vdW-DF2 run on HfZrGe2O8 (C2/m), on the lattice of HfZrTi2O8 (remark: doubtful) finished: electron effective mass m* = 0.89 m_e
non-SCC DFTB+LJ (tight binding) run on MoS2, sheet finished: electron effective mass m* = 0.59 m_e
rev-vdW-DF2 run on ZrGeTe4 (Cmc21) finished: electron effective mass m* = 0.33 m_e
DFT (r2SCAN) run on trigonal ordered In0.25Ga0.75P (P3m1) finished: electron effective mass m* = 0.19 m_e